Simulation summary

formula  symmetry  system  theory  remark  result
HfAl  Cmcm  0.2 atomic percent excess aluminum  r2SCAN + dilute-defect thermodynamics  this method missed its lab check on diffusion in compounds; a lower path may exist  E_a = E_f + E_m for diffusion along [001] mediated by Al antisite-vacancy pairs at 300 °C, effective value 3.92 eV; total effective activation energy along c for diffusion by vacancy pairs (divacancies) at 300 °C, formation plus migration 5.65 eV
Os₂Al₃  I4/mmm  0.2 atomic percent excess aluminum  r2SCAN + dilute-defect thermodynamics  this method missed its lab check on diffusion in compounds; a lower path may exist; uses lower magnetic states in which it wasn't relaxed  E_a = E_f + E_m for diffusion along [001] mediated by Al antisite-vacancy pairs at 300 °C, effective value 3.73 eV; E_a = E_f + E_m for diffusion along [001] mediated by Os antisite-vacancy pairs at 300 °C, effective value 8.39 eV; total effective activation energy along c for diffusion by vacancy pairs (divacancies) at 300 °C, formation plus migration 6.93 eV; effective diffusion activation energy, interstitial Al, c direction, 300 °C, including formation and migration contributions 6.80 eV; effective diffusion activation energy, interstitial Os, c direction, 300 °C, including formation and migration contributions 8.49 eV
Al₃V  I4/mmm  off-stoichiometric, +0.2 at.% Al, Strukturbericht D0_22  RPBE + dilute-defect thermodynamics  the same calculation in r2SCAN missed its lab check on diffusion in compounds; uses lower magnetic states in which it wasn't relaxed  E_a = E_f + E_m for diffusion along [001] mediated by Al antisite-vacancy pairs at 300 °C, effective value 4.44 eV; E_a = E_f + E_m for diffusion along [001] mediated by V antisite-vacancy pairs at 300 °C, effective value 5.74 eV
Re₂Al  I4/mmm  0.2 atomic percent excess rhenium  RPBE + dilute-defect thermodynamics  the same calculation in r2SCAN missed its lab check on diffusion in compounds; a lower path may exist  E_a = E_f + E_m for diffusion along [001] mediated by Al antisite-vacancy pairs at 300 °C, effective value 8.69 eV; total effective activation energy along c for diffusion by vacancy pairs (divacancies) at 300 °C, formation plus migration 8.74 eV; effective diffusion activation energy, interstitial Al, c direction, 300 °C, including formation and migration contributions 9.10 eV; effective diffusion activation energy, interstitial Re, c direction, 300 °C, including formation and migration contributions 8.00 eV
Pt₂Al₃  P3̄m1  0.2 atomic percent excess aluminum  r2SCAN + dilute-defect thermodynamics  this method missed its lab check on diffusion in compounds; a lower path may exist  apparent basal-plane diffusion activation energy at 300 °C, Al antisite–vacancy complex mechanism, formation plus migration 2.79 eV; total effective activation energy for diffusion perpendicular to the c axis by vacancy pairs (divacancies) at 300 °C, formation plus migration 4.20 eV
CuAl  C2/m  0.2 at% Al above stoichiometry, axes chosen so that β = 125°  r2SCAN + dilute-defect thermodynamics  this method missed its lab check on diffusion in compounds; a lower path may exist  Arrhenius activation energy of D_b for the Al antisite-vacancy pair at 300 °C, including defect formation and migration 1.52 eV; Arrhenius activation energy of D_b for the Cu antisite-vacancy pair at 300 °C, including defect formation and migration 3.37 eV
Ni₅Al₃  Cmmm  0.2 at.% Al excess, a < b  PBEsol + dilute-defect thermodynamics  the same calculation in r2SCAN missed its lab check on diffusion in compounds; a lower path may exist  Arrhenius activation energy of D_b for the Al antisite-vacancy pair at 300 °C, including defect formation and migration 3.04 eV; effective activation energy for divacancy-mediated diffusion along the b axis at 300 °C (formation + migration) 4.01 eV; effective activation energy for diffusion via Al interstitials along the b axis at 300 °C (formation + migration) 5.19 eV